DFT results

Within HSE06+D3, C7H5NO5 (P-1) (remark: doubtful) is found to have a mean electron mass of 3.06 electron masses.

zinc-blende beryllium selenide (under biaxial strain of -3% in the (111) plane, other dimensions fixed) was studied in WC, where its mean electron mass equals 0.33 electron masses.

Within HSE06, ordered RhAsTe0.75Se0.25 (R3) is found to have a mean electron mass of 0.35 electron masses.

ordered PbS0.125Se0.875 (P-6m2) was studied in r2SCAN, where its mean electron mass equals 0.25 electron masses.

Within GAM, K2Ga2As3 (P2_1/c) (+0.75% [100] uniaxial strain) is found to have a mean electron mass of 0.16 electron masses.

Tl2MnSiS4 (I-42m) was studied in HISS, where its mean electron mass equals 0.29 electron masses.

Within r2SCAN, Al4ZrGeS10 (Amm2) (under biaxial strain of +0.5% in the (100) plane) (remark: doubtful) is found to have a mean electron mass of 0.90 electron masses.

A 2D form of ordered MoSSe0.5Te0.5 was studied in LDA, where its mean electron mass equals 0.57 electron masses.

LiCu3ZrTe4 (P-43m) was studied in PBEsol, where its mean electron mass equals 0.89 electron masses.

Within LDA, nitrogen (C2/c) is found to have a mean electron mass of 2.32 electron masses.

Within PBEsol, CsBrCl2 (P63/mmc) (+1% biaxial strain in the (0001) plane) is found to have a mean electron mass of 1.63 electron masses.

Within PBEsol, SrAuO2 (C2/m) (-1.5% uniaxial strain along [010], other dimensions held) is found to have a mean electron mass of 0.47 electron masses.